Crystal	System	Functional	Mean in-plane stress (positive if tensile) [GPa]
La-substituted m-phase ZrO$_2$ (P21/c) with a La cation fraction of 6.25% and a compensating O-vacancy fraction of 1.56%	epitaxial constraint: polar phase (001), biaxial strain +3%, orientation of lowest energy for this phase, 1 SQS, Zr$_{30}$La$_2$O$_{63}$	r2SCAN+rVV10	3.2